| Crystal | Symmetry | Case | measured | Theory | Remark | Result |
|---|---|---|---|---|---|---|
| monoclinic Al2 Br1 Cl1 Te2 | Cm | - | - | HSE06+D3 | - | cell length a 15.36 Å; cell length b 4.063 Å; cell length c 6.544 Å; density 3.455 g/cm3; average nearest-neighbour interatomic distance 2.337 Å; conventional unit cell angle β 92.16 deg |
| LiCrS2 | P-3m1 | on the lattice of LiCrSe2 | unstrained LiCrS2 (P-3m1): ordered moment 2.26 μB (for Cr, powder neutron diffraction) | r2SCAN0 | - | largest atomic spin magnetic moment 3.178 μ_B |
| CoIrPt4 | Cmmm | - | - | AM05 | doubtful: it includes the strain energy of another functional's geometry | E_form -0.01 eV per atom |
| MoPtGa | Cmmm | - | - | hybrid DFT (HSE06) | doubtful: it relaxed to a cell whose proportions differ from the given one's by over 8% | density of states N(E) averaged over approximately EF ± 0.2 eV 0.257 states/eV per atom |
| tetragonal Ni-Zn-Bi compound Ni9ZnBi2 | P4/mmm | - | - | DFT (r2SCAN) | - | density of states N(E) averaged over approximately EF ± 0.4 eV 0.618 states/eV per atom; DOS spin polarization near EF -17.52 %; GH 67.02 GPa; VRH-averaged elastic modulus E 177.1 GPa; elastic stiffness coefficient c11 248.6 GPa; elastic stiffness coefficient c12 118.3 GPa |
| cubic tetrabromosilane | I-43m | - | - | r2SCAN+D3(BJ) | - | electron effective mass m* 1.19 mₑ |
| tetragonal RbCl2 (rubidium chloride) | I4/mmm | +3% biaxial strain in the (110) plane | - | HISS | - | average volume per atom 40.9 Å³/atom |
| cubic Pb3P4 (lead phosphide) | P-43m | - | - | PET-OMat-S (machine-learned potential) | - | GH 19.41 GPa; VRH-averaged elastic modulus E 48.08 GPa; elastic stiffness coefficient c11 54.35 GPa; elastic stiffness coefficient c12 18.81 GPa; elastic stiffness coefficient c44 20.59 GPa; Poisson's ratio νH in the Hill approximation 0.239 |
| cubic tetrachlorosilane | I-43m | - | - | PET-OMat-S+D3(BJ) (machine-learned potential) | - | bulk modulus B 4 GPa |
| Hf2GeSiO8 | I-4 | - | - | DFT (PBEsol) | - | average volume per atom 9.9 Å³/atom |
| cubic Rb2NaFeBr6 (rubidium sodium iron bromide) | Fm-3m | - | - | DFT (PBEsol) | not the ground state | average volume per atom 30.8 Å³/atom |
| monoclinic Ta2PdNiSi4 (tantalum palladium nickel silicide) | Pm | - | - | optB88-vdW | - | density of states N(E) averaged over approximately EF ± 0.2 eV 0.423 states/eV per atom |